According to PBE, ordered AlAs$_{0.2}$Sb$_{0.8}$ [R3m, no. 160] has a direction-averaged hole mass m$_{h}$ (harmonic mean) of 0.191 m0.